{"formula": "non-crystalline In-Ga oxide of metal composition In:Ga = 2:1", "case": "In atom (bonded to 6 O at 2.06 to 2.34 Å), no defects, quench #7", "xc": "r²SCAN", "remark": "such values missed their lab check, which had only other elements; a learned potential made the glass", "C_Q (e²qQ/h) of ¹¹⁵In [MHz]": -316, "asymmetry η_Q of the quadrupole coupling tensor": 0.77}
{"formula": "amorphous oxide with a metal composition of In:Ga:Zn = 2:1:3", "case": "In atom (bonded to 6 O at 2.13 to 2.25 Å), no defects, quench #3", "xc": "r²SCAN", "remark": "such values missed their lab check, which had only other elements; a learned potential made the glass", "C_Q (e²qQ/h) of ¹¹⁵In [MHz]": 153, "asymmetry η_Q of the quadrupole coupling tensor": 0.82}
{"formula": "amorphous In-Zn oxide (In:Zn = 5:1)", "case": "In atom (neighbours O at 2.09, 2.14, 2.19 and 2.30 Å; H at 1.75 Å; nearest metal Zn at 3.22 Å; 1.75 Å from the defect) at an O vacancy holding two H (charge 0; as two H on metals; the missing O was bonded to 3 In; nearest metals In at 2.0 Å, In at 2.3 Å, In at 2.5 Å, Zn at 2.9 Å and In at 3.4 Å)", "xc": "r²SCAN", "remark": "such values missed their lab check, which had only other elements; a learned potential made the glass", "C_Q (e²qQ/h) of ¹¹⁵In [MHz]": -304, "asymmetry η_Q of the quadrupole coupling tensor": 0.40}
{"formula": "non-crystalline In-Ga oxide of metal composition In:Ga = 3:1", "case": "In atom (bonded to 6 O at 2.08 to 2.32 Å), no defects, quench #7", "xc": "r²SCAN", "remark": "such values missed their lab check, which had only other elements; a learned potential made the glass", "C_Q (e²qQ/h) of ¹¹⁵In [MHz]": -154, "asymmetry η_Q of the quadrupole coupling tensor": 0.23}
{"formula": "amorphous In-Ga-Zn oxide (In:Ga:Zn = 10:1:1)", "case": "In atom (bonded to 5 O at 2.06 to 2.28 Å), defect-free, quenched sample 6", "xc": "r²SCAN", "remark": "such values missed their lab check, which had only other elements; a learned potential made the glass", "C_Q (e²qQ/h) of ¹¹⁵In [MHz]": 177, "asymmetry η_Q of the quadrupole coupling tensor": 0.41}
{"formula": "non-crystalline In-Zn oxide of metal composition In:Zn = 1:1", "case": "In atom (bonded to 5 O; 2.56 Å from the defect) at an O vacancy holding one H (charge -1; as H on metal; the missing O was bonded to 1 In and 3 Zn; nearest metals Zn at 2.2 Å, Zn at 2.2 Å, Zn at 2.2 Å, In at 2.3 Å and Zn at 2.7 Å)", "xc": "HSE06 on r2SCAN geometries", "remark": "such values missed their lab check, which had only other elements; a learned potential made the glass; it may ionize in a larger cell; metals trap two of the electrons, and in HSE06 such forms are almost never as stable as charge +1", "C_Q (e²qQ/h) of ¹¹⁵In [MHz]": 278}
{"formula": "amorphous oxide with a metal composition of In:Ga:Zn = 1:4:1", "case": "In atom (bonded to 6 O at 2.11 to 2.28 Å), no defects, quench #8", "xc": "r²SCAN", "remark": "such values missed their lab check, which had only other elements; a learned potential made the glass; the sign means little, as η is near 1", "C_Q (e²qQ/h) of ¹¹⁵In [MHz]": 154, "asymmetry η_Q of the quadrupole coupling tensor": 0.90}
{"formula": "amorphous oxide with a metal composition of In:Ga:Zn = 3:2:1", "case": "In atom (bonded to 6 O; 3.73 Å from the defect) at an O vacancy holding two H (charge 0; as two H on metals; the missing O was bonded to 3 In and 1 Ga; nearest metals In at 2.1 Å, Ga at 2.2 Å, In at 2.4 Å, In at 2.4 Å and Ga at 3.7 Å)", "xc": "LAK on r2SCAN geometries", "remark": "such values missed their lab check, which had only other elements; a learned potential made the glass", "C_Q (e²qQ/h) of ¹¹⁵In [MHz]": -226}
{"formula": "amorphous oxide with a metal composition of In:Ga:Zn = 4:1:1", "case": "In atom (with a share of the trapped electrons; neighbours O at 2.18, 2.21, 2.21, 2.25 and 2.36 Å; nearest metal In at 2.89 Å; 3.93 Å from the defect) at interstitial H (charge -1; as a hydroxyl; nearest metals In at 2.6 Å, In at 2.7 Å, In at 2.8 Å, Zn at 3.2 Å and In at 3.2 Å)", "xc": "LAK on r2SCAN geometries", "remark": "such values missed their lab check, which had only other elements; a learned potential made the glass; it may ionize in a larger cell; metals trap two of the electrons, and in HSE06 such forms are almost never as stable as charge +1", "C_Q (e²qQ/h) of ¹¹⁵In [MHz]": 207, "asymmetry η_Q of the quadrupole coupling tensor": 0.33}
{"formula": "amorphous oxide with a metal composition of In:Ga:Zn = 3:1:1", "case": "In atom (bonded to 5 O; to 6 O without the defect; 2.65 Å from the defect) at an O vacancy (charge +2; the missing O was bonded to 4 In; nearest metals In at 2.2 Å, In at 2.5 Å, In at 2.6 Å, In at 2.7 Å and In at 3.1 Å)", "xc": "HSE06 on r2SCAN geometries", "remark": "such values missed their lab check, which had only other elements; a learned potential made the glass; the sign means little, as η is near 1", "C_Q (e²qQ/h) of ¹¹⁵In [MHz]": 214}
{"formula": "non-crystalline In-Zn oxide of metal composition In:Zn = 2:1", "case": "In atom (bonded to 5 O; 2.59 Å from the defect) at interstitial H (charge +1; as a hydroxyl; nearest metals Zn at 2.3 Å, In at 2.6 Å, In at 2.7 Å, In at 2.7 Å and In at 2.8 Å)", "xc": "HSE06 on r2SCAN geometries", "remark": "such values missed their lab check, which had only other elements; a learned potential made the glass; the structure isn't a minimum in HSE06", "C_Q (e²qQ/h) of ¹¹⁵In [MHz]": 137}
{"formula": "amorphous oxide with a metal composition of In:Ga:Zn = 1:2:1", "case": "In atom (bonded to 5 O at 2.08 to 2.27 Å), no defects, quench #7", "xc": "HSE06 on r2SCAN geometries", "remark": "such values missed their lab check, which had only other elements; a learned potential made the glass", "C_Q (e²qQ/h) of ¹¹⁵In [MHz]": -169}